Compound & Space group & Theory & Remark & E_mix (ref. MnAu6Ag2 and MnAu6Cd2, both C2/m) [meV/atom] \\
\hline
MnAu6CdAg & Cm, #8 & LDA & doubtful: it includes the strain energy of another functional's geometry & -10.70 \\